Calculated properties

amorphous In-Ga oxide (In:Ga = 1:5), O atom (bonded to 3 Ga at 1.85 to 1.99 Å), defect-free, quenched sample 5
functional: r²SCAN with semicore states
remark: such values missed their lab check; a learned potential made the glass
¹⁷O quadrupole coupling C_Q (eQV_zz/h): 5.58 MHz

amorphous oxide of In and Ga in the atomic ratio 2:1, O atom (bonded to 3 In and 1 Ga at 2.03 to 2.21 Å), defect-free quenched configuration #5
functional: LAK on r²SCAN geometries
remark: such values missed their lab check; a learned potential made the glass
¹⁷O quadrupole coupling C_Q (eQV_zz/h): -1.69 MHz

amorphous oxide with a metal composition of In:Ga:Zn = 2:3:1, O atom (bonded to 2 Ga and 1 Zn; 3.69 Å from the defect) at an O vacancy (charge +2; the missing O was bonded to 2 Ga and 1 Zn; nearest metals Ga at 2.0 Å, Zn at 2.1 Å, Zn at 2.7 Å, Ga at 3.2 Å and Ga at 3.2 Å)
functional: LAK on r²SCAN geometries
remark: such values missed their lab check; a learned potential made the glass; includes a lasting rearrangement of the glass
¹⁷O quadrupole coupling C_Q (eQV_zz/h): 3.55 MHz

amorphous oxide with a metal composition of In:Ga:Zn = 3:2:1, O atom (bonded to 2 In and 1 Ga; 3.79 Å from the defect) at an O vacancy holding one H (charge -1; as H on metal; the missing O was bonded to 2 In, 1 Ga and 1 Zn; nearest metals Ga at 1.9 Å, Zn at 2.1 Å, In at 2.2 Å, In at 2.4 Å and In at 3.6 Å)
functional: LAK on r²SCAN geometries
remark: such values missed their lab check; a learned potential made the glass; it may ionize in a larger cell; metals trap two of the electrons, and in HSE06 such forms are almost never as stable as charge +1
¹⁷O quadrupole coupling C_Q (eQV_zz/h): 3.92 MHz